- KSrCO3F (space group P-6m2): DFT (LDA) E_form -2.85 eV atom⁻¹
- cotunnite (PbCl₂) (space group Pnma, #62), shear strain of +0.75% between the [010] and [100] directions: mTASK me* 0.89 m₀
- As₂O₅ (space group P6₃/mmc, #194): HSE06+D3 computed band gap Eg 3.21 eV
- FeSbO4 (space group I41md): PBEsol+DMFT max. long-lived d moment (PM state) 4.693 μB, largest instantaneous d-shell magnetic moment 4.722 μB